formula, symmetry, case, theory, remark, result, experiment
MoNi4, R-3m, -, PBEsol+DMFT, -, maximum PM-phase persistent d-shell moment 0.339 μB; largest instantaneous d-shell magnetic moment 1.745 μB; m*/m_band 2.081, -
C20H28I2O4, P21/c, -, rVV10, -, Voigt–Reuss–Hill shear modulus 5.00 GPa; isotropic Young's modulus in the Voigt–Reuss–Hill (VRH) scheme 13.03 GPa; Poisson's ratio (Voigt–Reuss–Hill average) 0.303, -
YbNi2Ge2, #139, -, WC, -, mean density of states in a window of roughly ±0.2 eV centred on EF 1.515 states/eV per atom, -
LaIrAs, I41md, -3% uniaxial strain along [100], optB88-vdW, "doubtful: the average over energy may be far from the value at the Fermi level itself, and can even change the other way", mean density of states in a window of roughly ±0.2 eV centred on EF 0.563 states/eV per atom, -
VNi2Se6, #12, -, HSE12s, -, total magnetic moment per atom 0.17 μB per atom, -
YFeIrSi2, #119, (001) plane strained biaxially by +1%, MACE-MPA-0 (machine-learned potential), -, strain energy per atom 2.633 meV per atom; mean biaxial stress (tension positive) 2.596 GPa, -
zinc-blende CdSe, #216, (110) plane strained biaxially by +0.8%, HSE, -, crystal density 5.424 g/cm³; average nearest-neighbor distance 2.667 Å; minimum first-shell distance around Se 2.667 Å; maximum distance from Se to its first-shell neighbors 2.673 Å; relative change in the (110) interplanar spacing -0.748 %, "unstrained CdSe (zincblende, F-43m): density = 5.7 g/cm³ (300 K)"
MnPd3Ni12, #123, -, r2SCAN+rVV10, -, volume per atom 11.5 Å³/atom, -